Calculated properties

Sn2ZrGeSi2N8 [Pm], -3% uniaxial strain along [001]
functional: GGA-PBE
lattice constant a: 8.368 Å
lattice constant b: 3.211 Å
lattice constant c: 8.211 Å
density: 4.842 g/cm³
mean distance to the nearest neighbour: 1.853 Å
shortest distance from Ge to its first shell of neighbours: 1.838 Å

Ga2BiLaO6 [P4/mmm], at 9 GPa
functional: GGA-PBE
lattice constant a: 3.851 Å
lattice constant c: 7.691 Å
density: 8.493 g/cm³
mean distance to the nearest neighbour: 2.082 Å
shortest distance from Ga to its first shell of neighbours: 1.914 Å
longest distance from Ga to its first shell of neighbours: 1.931 Å